Calculated properties

We ran r2SCAN+rVV10 on a Cl atom (bonded to Mo) of intact adsorbed MoCl5 on bare NiAl(110) (coverage 1.08 per nm²) (remark: may be in another magnetic state) and found that its interatomic distance between bonded Cl and Mo atoms is 2.34 Å and its z coordinate relative to the highest non-hydrogen atom of the slab without adsorbate is 4.7 Å. We ran r2SCAN+rVV10 on a Cl atom (in Cl4Mo; bonded to Mo, and to 3 W of the surface; one of 2 alike) of the adsorbed product of the step MoCl5 → MoCl4* + Cl* on bare W(110) surface (θ = 0.88 nm⁻²) (remark: the product may have lower forms) and found that its interatomic distance between bonded Cl and Mo atoms is 2.59 Å, its shortest Cl–W_surf bond distance is 2.53 Å, its Cl-W bond length to surface (max) is 2.84 Å and its z coordinate relative to the highest non-hydrogen atom of the slab without adsorbate is 2.1 Å. When a Cl atom (bonded to Mo) of intact adsorbed MoCl5 on bare Co(0001) surface (θ = 1.19 nm⁻²) is calculated with r2SCAN+rVV10 (remark: at best metastable, as a reacted form is lower), the interatomic distance between bonded Cl and Mo atoms is 2.33 Å and the z coordinate relative to the highest non-hydrogen atom of the slab without adsorbate is 4.5 Å. When a Cl atom (in ClMoO2; bonded to Mo) of the adsorbed product of the step MoO2Cl2 → MoO2Cl* + Cl* on bare Ge(100), with buckled dimers (p(2×2)) (coverage 0.78 per nm²) is calculated with r2SCAN+rVV10 (remark: the product may have lower forms), the interatomic distance between bonded Cl and Mo atoms is 2.26 Å and the z coordinate relative to the highest non-hydrogen atom of the slab without adsorbate is 2.9 Å. When a Cl atom (in Cl4Mo; bonded to Mo, and to Mo of the surface; one of 2 alike) of the adsorbed product of the step MoCl5 → MoCl4* + Cl* on bare Mo(110) surface (θ = 0.89 nm⁻²) is calculated with r2SCAN+rVV10 (remark: the product may have lower forms), the interatomic distance between bonded Cl and Mo atoms is 2.44 Å, the length of the Cl-Mo bond to the substrate is 2.51 Å and the z coordinate relative to the highest non-hydrogen atom of the slab without adsorbate is 2.6 Å. When a Cl atom (bonded to Mo) of intact adsorbed MoO2Cl2 on amorphous HfO2 with 6.7 OH groups/nm² (θ = 0.84 nm⁻²) is calculated with r2SCAN+rVV10 (remark: one small patch, and a learned potential made the glass), the interatomic distance between bonded Cl and Mo atoms is 2.30 Å and the z coordinate relative to the highest non-hydrogen atom of the slab without adsorbate is 2.2 Å. When a Cl atom (in ClMoO2; bonded to Mo) of the adsorbed product of the step MoO2Cl2 → MoO2Cl* + Cl* on bare Cu(111) surface (θ = 1.14 nm⁻²) is calculated with r2SCAN+rVV10 (remark: the product may have lower forms), the interatomic distance between bonded Cl and Mo atoms is 2.26 Å and the z coordinate relative to the highest non-hydrogen atom of the slab without adsorbate is 3.7 Å. When a Cl atom (bonded to Mo, and to Ti of the surface; one of 2 alike) of intact adsorbed MoO2Cl2 on bare TiN(100) surface (θ = 0.86 nm⁻²) is calculated with r2SCAN+rVV10, the interatomic distance between bonded Cl and Mo atoms is 2.54 Å, the length of the Cl-Ti bond to the substrate is 2.46 Å and the z coordinate relative to the highest non-hydrogen atom of the slab without adsorbate is 2.5 Å. We ran r2SCAN+rVV10 on a Cl atom (bonded to Mo; one of 3 alike) of intact adsorbed MoOCl4 on hydroxylated α-Al2O3(0001), with 15.3 bridging OH per nm² (coverage 0.73 per nm²) (remark: a bond of the surface opens) and found that its interatomic distance between bonded Cl and Mo atoms is 2.29 Å and its z coordinate relative to the highest non-hydrogen atom of the slab without adsorbate is 5.0 Å. We ran r2SCAN+rVV10 on a Cl atom (in Cl4Mo; bonded to Mo, and to Ru of the surface; one of 3 alike) of reacted MoCl5 (split into Cl4Mo (on Ru) and Cl (on Ru)) on (2×2)-O/Ru(0001) (0.25 ML, hcp hollow) (θ = 0.99 nm⁻²) (remark: other products may be lower) and found that its interatomic distance between bonded Cl and Mo atoms is 2.42 Å, its length of the Cl-Ru bond to the substrate is 2.43 Å and its z coordinate relative to the highest non-hydrogen atom of the slab without adsorbate is 1.2 Å.